Simulation summary

formula; symmetry; case; theory; remark; formation energy E_f [eV]
ordered Ge₁.₅Si₁.₅N₄; R3; neutral germanium self-interstitial (Geᵢ), supercell size: 28 atoms, reference: pure elements; LAK; doubtful: it includes the strain energy of another functional's geometry; 10.02
ordered Hf₀.₅Zr₀.₅C; Pmmn; neutral carbon vacancy (VC) (next to 2 Hf and 4 Zr), supercell size: 32 atoms, reference: pure elements; GGA-PBEsol; -; 1.23
NiO; R-3m; neutral Ni vacancy, 28-atom cell, O-rich; RPBE; doubtful: it includes the strain energy of another functional's geometry; -1.04
ordered W₀.₇₅Mo₀.₂₅O₃; P4mm; neutral antisite molybdenum on the tungsten sublattice (MoW) (site 1 of 3), supercell size: 32 atoms, reference: pure elements; GGA-PBEsol; doubtful; 0.85